DFT results

Compound  Space group  Case  Method  Remark  Result  experiment
HfSiC2  P3m1  -  PET-OMat-S (machine-learned potential)  -  volume 13.1 Å3/atom  -
trigonal MgZn5O6  P3m1, trigonal  uniaxial strain ∥ [1-100]: +1.5%  PET-MAD-S 1.6 (machine-learned potential)  -  strain energy 1.012 meV atom⁻¹; stress along the uniaxial loading direction (positive for tension) 1.849 GPa  -
fcc gold  -  -  AM05  -  bulk elastic modulus 174 GPa  bulk modulus 167 GPa (fcc, 298 K)
Cu3PS2Se2  C2  -  DFT (PBEsol)  -  volume 18.3 Å3/atom  -
rhombohedral LiAgTa2O6  R3, rhombohedral  under biaxial strain of -2% in the (0001) plane  DFT (PBE)  -  unit cell dimension a 5.312 Å; c-axis lattice parameter 14.20 Å; density 8.221 g cm⁻³; ⟨d_NN⟩ 1.998 Å; distance from tantalum to the closest atom in its first coordination shell 1.940 Å; first-shell Ta bond distance (max.) 2.074 Å  -
10H-zinc(II) sulfide  -  uniaxial strain ∥ [11-20]: -1.5%  GLLB-SC  -  direction-averaged hole mass m_h (harmonic mean) 0.506 m0  unstrained ZnS (phase not stated): hole mass 0.58 m_e
trigonal In4Te2SeS  P3m1, trigonal  -  hybrid DFT (HSE06)  -  theoretical minimum direct energy gap 0.901 eV  -
Y3AlO6  Cm  -  MACE-MPA-0 (machine-learned potential)  -  VRH shear modulus G 45.15 GPa; Hill-averaged Young's modulus 119.7 GPa; ν_H 0.326; polycrystalline longitudinal sound velocity 6.293 km/s; speed of sound (shear waves, polycrystal) 3.198 km/s; θ_D from elastic constants 436.0 K  -
cubic NiFe2  Fm-3m, cubic  -  DFT (PBEsol)  -  density 7.179 g cm⁻³; ⟨d_NN⟩ 2.339 Å; unit cell dimension a 5.402 Å; average nearest-neighbor distance at the 4-coordinate Fe site 2.339 Å  -
BP  P-6m2  -  SevenNet-l3i5 (machine-learned potential)  doubtful: it relaxed to a cell whose proportions differ from the given one's by over 8%  relative energy vs. the sphalerite-type polymorph 1447 meV atom⁻¹  -
monoclinic Pb4SSe2Te  Cm, monoclinic  -  GFN1-xTB (tight binding)  without LO-TO splitting  ω_max(Γ) 249 cm⁻¹  -
Hf3Sn3N8  P-6  at 10 GPa  DFT (PBE)  -  density 7.725 g cm⁻³; ⟨d_NN⟩ 2.009 Å; average nearest-neighbor distance at the 4-coordinate Hf site 2.041 Å  -
monoclinic Ag2CuO3  C2/c, monoclinic  uniaxial strain ∥ [100]: +4.5%  DFT-LDA  -  density of states N(E) averaged over approximately E_F ± 0.4 eV 0.507 states/eV per atom  -
tetragonal InGaN2  P-4m2, tetragonal  -  DFT-LDA  -  volume 13.0 Å3/atom  -
tetragonal Na2Ge2Cl3Br3  P-4m2, tetragonal  -  SevenNet-l3i5 (machine-learned potential)  -  volume 30.8 Å3/atom  -
KTiAsCl2  P-6m2  -  PET-OMat-S (machine-learned potential)  -  volume 28.3 Å3/atom  -